At the r2SCAN level, TlSe-type thallium indium disulfide shows a B0 of 28 GPa, a G-modulus of 13 GPa and a Young's modulus of 34 GPa.